Computed values

At the PET-MAD-S 1.6 (machine-learned potential) level, KAgCrO4 (I-4) (remark: doubtful: it relaxed to a cell whose proportions differ from the given one's by over 8%) shows a c11 of 53.75 GPa, a c12 of 30.51 GPa, a c13 of 27.39 GPa, a c33 of 25.79 GPa and a c44 of -0.89 GPa.
According to DFT-PBEsol, Nb2Co4Pt3 (P-3m1, trigonal) (remark: doubtful: the cell is unstable against strain in DFT) has a c11 of 343.6 GPa, a c12 of 235.8 GPa, a c13 of 142.1 GPa, a c33 of 434.0 GPa and a c44 of 19.61 GPa.
At the MACE-MPA-0 (machine-learned potential) level, MnAl2Pb (P6_3/mmc, hexagonal) shows a c11 of 38.65 GPa, a c12 of 77.97 GPa, a c13 of 7.92 GPa, a c33 of 110.1 GPa and a c44 of 28.18 GPa.
According to PET-OMat-S (machine-learned potential), ZrMg2Ga (I4/mmm) has a c11 of 72.97 GPa, a c12 of 110.4 GPa, a c13 of 40.90 GPa, a c33 of 86.37 GPa and a c44 of 21.39 GPa.
According to SevenNet-l3i5 (machine-learned potential), Sr2ZnO3 (P-3m1, trigonal) (remark: doubtful: the cell is unstable against strain in DFT) has a c11 of 87.26 GPa, a c12 of 115.8 GPa, a c13 of 55.93 GPa, a c33 of 168.6 GPa and a c44 of 32.91 GPa.
At the PET-OMat-S (machine-learned potential) level, TiNb2AlC3 (R3m, rhombohedral) shows a c11 of 365.9 GPa, a c12 of 101.1 GPa, a c13 of 110.9 GPa, a c33 of 302.0 GPa and a c44 of -15.27 GPa.
At the PET-OMat-S (machine-learned potential) level, SnS3 (P4/nmm, tetragonal) (remark: doubtful: it relaxed to a cell whose proportions differ from the given one's by over 8%) shows a c11 of 112.1 GPa, a c12 of 49.68 GPa, a c13 of 1.61 GPa, a c33 of 5.29 GPa and a c44 of -0.57 GPa.
According to DFT-PBEsol, InBN2 (R3m) (remark: doubtful: the cell is unstable against strain in DFT) has a c11 of -88.03 GPa, a c12 of 448.7 GPa, a c13 of 113.4 GPa, a c33 of 543.3 GPa and a c44 of 55.74 GPa.